At the DFT (r2SCAN) level, an H atom (neighbours Ga at 1.59 Å (which has 4 O); nearest O at 2.41 and 2.46 Å) at interstitial H (charge -1; as H on metal; nearest metals Ga at 1.6 Å, Zn at 2.3 Å, Zn at 2.5 Å, In at 3.1 Å and Ga at 3.1 Å) in a-InGaZnO₄ (cooling rate 270 K/ps) (remark: such values missed their lab check, which had only other elements; a learned potential made the glass; usually not the lowest form at this charge) shows a quadrupole coupling C_Q of ²H of 0.067 MHz and a field-gradient asymmetry η of 0.05.